First-principles data

VGaF$_{3}$ (Pm$\bar{3}$m) | AM05 | largest local spin magnetic moment μ$_{spin}$ 2.087 μB
CaSn$_{2}$Se$_{3}$ (Immm) | r2SCAN | ΔE$_{f}$ -1.02 eV/atom
ZnCd4Se5 (I-4) | r2SCAN | directionally averaged hole effective mass (harmonic mean) 0.241 mₑ
SrSiF6 (R-3) | r2SCAN | cell volume per atom 17.2 A^3/atom
Cu$_{2}$ZnSiSSe$_{3}$ (Cm), biaxially strained by +1.6% in the (001) plane, cell otherwise fixed | r2SCAN+D3(BJ) | E$_{strained}$ − E$_{unstrained}$ 5.280 meV per atom | half-trace of the in-plane stress tensor (compression negative) 2.566 GPa
Zn$_{4}$SSe$_{2}$Te (Pmm2) | optB86b-vdW | conduction-band effective mass 0.10 mₑ
CaZnAl (F$\bar{4}$3m) | HSE12 | calculated band gap E$_{g}$ 0.00 eV
AcBr$_{2}$I (Cmcm), +3% axial strain along [010] at fixed cross-section | r2SCAN | E$_{strained}$ − E$_{unstrained}$ 2.538 meV per atom | σ (uniaxial, tension positive) 0.662 GPa